Simulation summary

1. cubic AlIrMgZr (No. 216): HSE high-frequency dielectric constant 16.5, optical index n 4.06, optical birefringence 0.000, sub-bandgap reflectance 0.365, αe 13.2 Å³ per formula unit